First-principles data

Crystal, System, Theory, Remark, Transition level above valence band of Al0.25Ga0.75N (0/-1) [eV]
"Si DB (3 N back-bonds) with Sb on the Si site, Si3N4 on polar Al0.25Ga0.75N, near-interface", "interface 2 between Al0.25Ga0.75N (N face, (000-1)) and amorphous Si3N4, 5.1 Å into the Si3N4", DFT-r2SCAN, one site in one model; its depth differs with its charge; the same calculation in HSE06 missed its lab check, 2.29